crystal & case & theory & remark & result \\
\hline
amorphous In-Ga-Zn oxide (In:Ga:Zn = 1:3:6) & Ga atom (bonded to 4 O; 2.88 Å from the defect) at interstitial H (charge +1; as a hydroxyl; nearest metals Zn at 2.4 Å, Zn at 2.5 Å, Zn at 2.7 Å, Ga at 2.9 Å and In at 2.9 Å) & r2SCAN & such values missed their lab check; a learned potential made the glass; the sign means little, as η is near 1 & gallium-71 quadrupolar coupling C_Q -16.7 MHz; EFG asymmetry parameter η 0.93 \\
amorphous InGaZnO4 & Ga atom (bonded to 4 O; 2.77 Å from the defect) at interstitial H (charge +1; as a hydroxyl; nearest metals In at 2.5 Å, In at 2.7 Å, In at 2.7 Å, Ga at 2.7 Å and Ga at 2.8 Å) & HSE06 on r2SCAN geometries & such values missed their lab check; a learned potential made the glass & gallium-71 quadrupolar coupling C_Q -12.2 MHz \\
amorphous gallium-zinc oxide (5:1 Ga:Zn) & Ga atom (bonded to 5 O at 1.84 to 2.08 Å), pristine, quenched model 2 & HSE06 on r2SCAN geometries & such values missed their lab check; a learned potential made the glass & gallium-71 quadrupolar coupling C_Q -25.2 MHz \\
amorphous In-Ga oxide (In:Ga = 1:1) & Ga atom (with a share of the trapped electrons; neighbours O at 1.87, 1.88 and 2.03 Å; nearest metal In at 2.68 Å; 3.89 Å from the defect) at interstitial H (charge -1; as a hydroxyl; nearest metals Ga at 2.4 Å, Ga at 2.5 Å, Ga at 2.5 Å, Ga at 2.8 Å and In at 2.9 Å) & LAK on r2SCAN geometries & such values missed their lab check; a learned potential made the glass; it may ionize in a larger cell; metals trap two of the electrons, and in HSE06 such forms are almost never as stable as charge +1; includes a lasting rearrangement of the glass; the sign means little, as η is near 1 & gallium-71 quadrupolar coupling C_Q -25.7 MHz; EFG asymmetry parameter η 0.86 \\
amorphous-phase Ga$_{2}$O$_{3}$ & Ga atom (with a share of the trapped electrons; neighbours O at 1.88, 1.91 and 1.95 Å; nearest metal Ga at 2.51 Å; 3.58 Å from the defect) at interstitial H (charge -1; as a hydroxyl; nearest metals Ga at 2.4 Å, Ga at 2.6 Å, Ga at 2.7 Å, Ga at 2.8 Å and Ga at 2.9 Å) & r2SCAN & such values missed their lab check; a learned potential made the glass; metals trap two of the electrons, and in HSE06 such forms are almost never as stable as charge +1; includes a lasting rearrangement of the glass; the sign means little, as η is near 1 & gallium-71 quadrupolar coupling C_Q 25.2 MHz; EFG asymmetry parameter η 0.96 \\
a-InGaZnO (In:Ga:Zn = 1:4:1) & Ga atom (bonded to 6 O; to 4 O without the defect; 2.44 Å from the defect) at interstitial H (charge -1; as a hydroxyl; nearest metals Ga at 2.4 Å, Ga at 2.4 Å, Ga at 2.5 Å, In at 2.7 Å and In at 2.9 Å) & HSE06 on r2SCAN geometries & such values missed their lab check; a learned potential made the glass; metals trap two of the electrons, and in HSE06 such forms are almost never as stable as charge +1; includes a lasting rearrangement of the glass & gallium-71 quadrupolar coupling C_Q 20.7 MHz \\
amorphous indium-gallium oxide (1:2 In:Ga) & Ga atom (bonded to 5 O at 1.88 to 2.07 Å), pristine, quenched model 1 & r2SCAN with semicore states & such values missed their lab check; a learned potential made the glass & gallium-71 quadrupolar coupling C_Q 25.9 MHz \\
a-InGaZnO (In:Ga:Zn = 3:2:1) & Ga atom (bonded to 4 O at 1.84 to 1.89 Å), pristine, quenched model 1 & r2SCAN & such values missed their lab check; a learned potential made the glass & gallium-71 quadrupolar coupling C_Q 19.6 MHz; EFG asymmetry parameter η 0.34 \\
a-InGaZnO (In:Ga:Zn = 4:1:1) & Ga atom (bonded to 5 O; 3.86 Å from the defect) at interstitial H (charge +1; as a hydroxyl; nearest metals Zn at 2.5 Å, In at 2.6 Å, Ga at 2.6 Å, In at 2.7 Å and In at 3.0 Å) & LAK on r2SCAN geometries & such values missed their lab check; a learned potential made the glass & gallium-71 quadrupolar coupling C_Q 15.1 MHz \\
a-InGaZnO (In:Ga:Zn = 1:1:2) & Ga atom (bonded to 4 O at 1.81 to 1.94 Å), pristine, quenched model 6 & LAK on r2SCAN geometries & such values missed their lab check; a learned potential made the glass; the sign means little, as η is near 1 & gallium-71 quadrupolar coupling C_Q 20.7 MHz \\
amorphous In-Ga-Zn oxide (In:Ga:Zn = 2:2:1) & Ga atom (bonded to 5 O; 2.50 Å from the defect) at interstitial H (charge +1; as a hydroxyl; nearest metals Ga at 2.3 Å, Ga at 2.5 Å, Ga at 2.6 Å, In at 2.7 Å and In at 3.5 Å) & LAK on r2SCAN geometries & such values missed their lab check; a learned potential made the glass; includes a lasting rearrangement of the glass & gallium-71 quadrupolar coupling C_Q -21.9 MHz \\
amorphous indium-gallium oxide (1:5 In:Ga) & Ga atom (bonded to 5 O; 3.08 Å from the defect) at interstitial H (charge -1; as a hydroxyl; nearest metals Ga at 2.6 Å, Ga at 2.6 Å, In at 2.8 Å, Ga at 3.1 Å and Ga at 3.1 Å) & LAK on r2SCAN geometries & such values missed their lab check; a learned potential made the glass; metals trap two of the electrons, and in HSE06 such forms are almost never as stable as charge +1 & gallium-71 quadrupolar coupling C_Q 17.2 MHz \\
amorphous gallium-zinc oxide (1:1 Ga:Zn) & Ga atom (bonded to 4 O at 1.83 to 1.88 Å), pristine, quenched model 1 & r2SCAN & such values missed their lab check; a learned potential made the glass & gallium-71 quadrupolar coupling C_Q 20.5 MHz; EFG asymmetry parameter η 0.44 \\
a-InGaZnO (In:Ga:Zn = 2:1:3) & Ga atom (bonded to 5 O at 1.84 to 2.07 Å), pristine, quenched model 1 & LAK on r2SCAN geometries & such values missed their lab check; a learned potential made the glass & gallium-71 quadrupolar coupling C_Q -14.0 MHz \\
a-InGaZnO (In:Ga:Zn = 5:1:3) & Ga atom (bonded to 5 O; 2.99 Å from the defect) at interstitial H (charge +1; as a hydroxyl; nearest metals Zn at 2.6 Å, In at 2.8 Å, Zn at 2.8 Å, In at 2.9 Å and Ga at 3.0 Å) & LAK on r2SCAN geometries & such values missed their lab check; a learned potential made the glass; includes a lasting rearrangement of the glass & gallium-71 quadrupolar coupling C_Q 16.2 MHz \\